Computed values

compound & space group & theory & calculated band gap with spin-orbit coupling [eV] \\
\hline
monoclinic Ba$_{3}$La$_{2}$SrTe$_{6}$ & #12 & r2SCAN+rVV10 & 0.00 \\
monoclinic Ga$_{4}$Pt$_{2}$Zr$_{3}$ & #12 & r2SCAN & 0.00 \\